According to rev-vdW-DF2, the reaction HF* → F* + H* on Ru/Si-terminated CsCl-type RuSi(110) precovered with 10.3 F per nm² (lateral cell area: 0.97 nm²) (remark: the layer has a lower arrangement that the search missed; the barrier may be too high, as the path starts above the reactants' lowest state; the surface itself rearranges; counts from the reactant's rearranged layer; the top may be too high, as its layer is in a higher form than the reactant's; the search may have missed a lower arrangement of the layer; may include a further rebuilding of the surface; the layer is metastable; a lower path, on which other bonds change too, may exist) has a d(F–H) at the transition state for the bond being cleaved of 1.34 Å, a magnitude of the imaginary vibrational wavenumber at the saddle point, slab kept rigid of 1025 1/cm, a net Bader charge of the adsorbate at the transition state of -0.34 e and a ZPE correction to the forward barrier of -0.16 eV.